Simulation summary

Task: estimate the GGA-PBEsol result for TiTaW (P3m1).
Answer: cell volume per atom 16 Å3/atom

Q: What does r²SCAN+rVV10 give for CaRu6P4 (P-6m2)?
A: The DOS within ~0.4 eV of E_F is 0.521 states/eV per atom.

Task: estimate the r²SCAN result for the (10-10) surface of MgSc2B6 (P6/mmm) (9.3 Å film).
Answer: surface energy 2.9 J/m²

Task: estimate the PBEsol+DMFT result for the (100) surface of CoSi (Pnma) (5.3 Å film).
Answer: maximum dynamically screened moment of a d shell in the paramagnetic state 0.649 Bohr magnetons, largest instantaneous d-shell magnetic moment 1.467 Bohr magnetons and m*/m_band 2.372

Q: What does r²SCAN give for the (110) surface of CuI2Br (P21/m) (11.2 Å film) (remark: doubtful: a missing or small moment may come from starting with too little spin, or none)?
A: The electron work function is 6.3 eV.

Task: estimate the HISS result for a neutral interstitial Li atom (Li_i) in RaSnF6 (R-3) (24-atom host supercell).
Answer: calculated widest gap in the density of states around E_F 5.454 eV, calculated energy gap between occupied and unoccupied states 1.885 eV, net μ_spin per cell 1 Bohr magnetons and largest atomic spin magnetic moment 0.268 Bohr magnetons

Task: estimate the HSE06 result for LaAuS2 (Pmma).
Answer: calculated band gap 0.7 eV

Task: estimate the HSE06 result for a film, in (11-20) orientation, of PbSnTe2 (≈9-Å-thick layer, film plane {110} in the underlying cubic frame).
Answer: ionization energy 4.7 eV